compound & space group & functional & largest persistent d-electron local moment in the paramagnet [Bohr magnetons] & largest instantaneous d-electron local moment [Bohr magnetons] & effective mass enhancement \\
\hline
Ti2Ag3 & I4/mmm & PBEsol+DMFT & 0.662 & 1.792 & 1.629 \\